Calculated properties

Compound; Space group; System; Functional; Work function [eV]
CoNi3Pd3(11-20) surface; R3m; thickness t = 5.2 Å; r2SCAN meta-GGA; 4.52
AuHf4S8(001) surface; F-43m; thickness t = 15.6 Å; MS-PBEl; 4.34
In3Ni7(100) surface; C2/m; thickness t = 6.5 Å; OFR2; 4.20
CuSbTe; Pnma; (010) surface, 8.6 Å film; DFT-LDA; 4.89